Formula, System, Method, Remark, "log10 D (cm²/s) at 100 °C, q = +1", "log10 D (cm²/s) at 200 °C, q = +1", "log10 D (cm²/s) at 300 °C, q = +1", "log10 D (cm²/s) at 400 °C, q = +1"
H interstitial in amorphous In-Hf-O (In:Hf = 5:1), 155-atom sample no. 6, HSE06 + transition-state theory with r2SCAN prefactors, "a learned potential made the glass; the activation energy is too high, to judge by measurements on In-Ga-Zn oxides", -22.1, -17.4, -14.4, -12.2